Crystal  Space group  System  Theory  Result
AlB4N5  Imm2  +1% (001) biaxial strain  PBEsol+D3(BJ)  calculated smallest direct gap 3.137 eV
Al4NAs2Sb  I-42m  at 0.5 GPa  r²SCAN  unit-cell parameter a 5.492 angstrom; lattice parameter c 10.59 angstrom; ρ 4.092 g/cm^3; ⟨dNN⟩ 2.162 angstrom; first-shell ⟨d⟩ at the Al site 1.949 angstrom